According to HSE06 hybrid DFT, an aluminum-for-tin substitution (Al_Sn) in paolovite (Pd₂Sn) (sublattice concentration 1/8) has a ΔE_sub of -0.80 eV.
At the optB88-vdW level, a gallium-for-tin substitution (Ga_Sn) in stannite-type Cu₂HgSnS₄ (sublattice concentration 1/4) (remark: doubtful: it includes the strain energy of another functional's geometry) shows a ΔE_sub of -0.65 eV.
At the HSE06 hybrid DFT level, a molybdenum-for-tungsten substitution (Mo_W) in hexagonal TiW₂NbSe₈ in P6̄m2 (sublattice concentration 1/8) (remark: doubtful: it includes the strain energy of another functional's geometry) shows a ΔE_sub of -0.44 eV.
According to HSE06 hybrid DFT, a zirconium-for-hafnium substitution (Zr_Hf) (site 3 of 3) in triclinic Hf₅Ti₂C₇ in P1̄ (sublattice concentration 1/10) has a ΔE_sub of 0.12 eV.
According to DFT (PBEsol), a tellurium-for-phosphorus substitution (Te_P) in chalcopyrite MgGeP₂ (sublattice concentration 1/16) has a ΔE_sub of 0.91 eV.
According to DFT (PBEsol), a germanium-for-aluminum substitution (Ge_Al) (site 3 of 4) in monoclinic Al₄NP₃ in Cm (sublattice concentration 1/16) has a ΔE_sub of 1.93 eV.
According to HSE06 hybrid DFT, Pb substituting for Sn in Y4SnBi2 in I-42d (1 in 4) has a ΔE_sub of 0.37 eV.
At the HSE06 hybrid DFT level, a hafnium-for-zirconium substitution (Hf_Zr) (3-fold site) in Zr₃AlC₂ MAX phase (sublattice concentration 1/24) shows a ΔE_sub of 0.00 eV.
According to rVV10, a zinc-for-indium substitution (Zn_In) (site 2 of 6) in trigonal In₆Se₅S in P3m1 (sublattice concentration 1/18) has a ΔE_sub of 0.51 eV.
At the PET-OMat-S (machine-learned potential) level, a phosphorus-for-selenium substitution (P_Se) (site 4 of 8) in triclinic Cu₄Ga₃AlSe₈ in P1 (sublattice concentration 1/16) shows a ΔE_sub of 0.69 eV.
According to rVV10, Ta substituting for V in 1T-VS2 in P-3m1 (1 in 9) has a ΔE_sub of -0.59 eV.
At the r2SCAN meta-GGA level, Ga substituting for B in Fe4CoB2Si in Fmmm (1 in 8) shows a ΔE_sub of 1.61 eV.